Calculated properties

RS-DDH predicts that Pt substituting for W (next to 6 Se) in W3MoSe3Te5 [P3m1] (1 in 9) has a calculated HOMO-LUMO gap of 0.000 eV, a total magnetization of the cell of 2 μ_B and a maximum local spin moment of 0.650 μ_B.

PBEsol gives ordered CuInTe0.5S1.5 [C2, monoclinic] a volume of 22.7 Å³ per atom.

PBEsol predicts that a (100) slab of TiCoGeSi [Pmn21, orthorhombic] (7.6-Å-thick slab) has a DOS near EF (about ±0.2 eV) of 0.777 states/eV per atom.

MACE-MPA-0 (machine-learned potential) gives Pd10ZnAg [C2/m] a K0 of 139 GPa.